Computed values

r2SCAN with the coupling to phonons run on LiPtBe2 (space group Fm-3m, cubic) finished: r2SCAN Sommerfeld coefficient = 4.53 mJ/(mol K²)
r2SCAN+rVV10 run on PtCuIn3Sn (space group R3m, rhombohedral) finished: volume per atom = 21.1 A^3/atom